DFT results

Within r²SCAN+rVV10, a cubic Fe(110)/orthorhombic PbO(100) junction is found to have a shortest interfacial contact distance of 2.74 angstrom and an interface dipole Δ of 1.72 eV.

Within r²SCAN+rVV10 with HSE06 band edges, F-43m SiGe(110) on Pnma PrScO3(100) (remark: 4f levels left out) is found to have a VBO (film − the substrate) of 3.94 eV and a CBO (film − the substrate) of -1.11 eV.